formula  case  functional  calculated E$_{g}$ [eV]
ZrTi$_{2}$SnS$_{8}$  two-dimensional (2D) nanosheet, isotropic in-plane strain of +4%  MS2  0.99